Calculated properties

crystal & symmetry & case & method & result \\
\hline
Ca-Mg-Pt compound Ca2MgPt2 & Immm, no. 71 & (100) surface plane, 4.3-Å-thick slab & PET-OMat-S (machine-learned potential) & surface energy γ 0.81 J m-2 \\
Pt-Pd-Cu compound Pt4PdCu4 & I4/mmm, no. 139 & - & HSE & electronic density of states near the Fermi level (within about 0.4 eV) 0.465 states/eV per atom \\